First-principles data

- Si in Fd-3m, B dopant on the Si lattice site at the Shockley partial with 90° between its line and Burgers vector, Burgers vector 1/6⟨112⟩, line along ⟨110⟩, glide plane (111), core structure: glide set, with the double-period reconstruction, one defect per 15.4 Å of line: r2SCAN (remark: this method missed its lab check) Eb to the dislocation (Eb > 0 attractive), EF − E_VBM = 0.07 eV 0.40 eV, Eb to the dislocation (Eb > 0 attractive), EF − E_VBM = 0.59 eV 0.40 eV
- GaAs in F-43m, substitutional Mn on the Ga site at the As-core 30° Shockley partial, Burgers vector 1/6⟨112⟩, line along ⟨110⟩, glide plane (111), core structure: glide set, with its core atoms paired along the line, one defect per 16.0 Å of line: HSE06 on r²SCAN geometries (remark: the same calculation in r2SCAN missed its lab check in Si; includes the potential of a charged line, which depends on the cell) Eb to the dislocation (Eb > 0 attractive), EF − E_VBM = 0.12 eV 0.66 eV, Eb to the dislocation (Eb > 0 attractive), EF − E_VBM = 0.93 eV 0.56 eV
- W in Im-3m, Ge_W at the 71° mixed 1/2⟨111⟩ dislocation, Burgers vector 1/2⟨111⟩, line along ⟨111⟩, glide plane (110), one defect per 8.2 Å of line: PBEsol (remark: the same calculation in r2SCAN missed its lab check) segregation energy to the dislocation, sign chosen so that positive means attraction 1.19 eV
- GaN in P63mc, In on Ga's site at the threading mixed (a+c) dislocation, Burgers vector 1/3⟨11-23⟩, line along [0001], glide plane (1-100), lowest core structure found, one defect per 10.4 Å of line: dielectric-dependent r²SCAN hybrid on r²SCAN geometries (remark: the same calculation in r2SCAN missed its lab check in Si; may not be converged with the cell's size) binding energy to the dislocation in charge state 0 (positive = attractive) 1.18 eV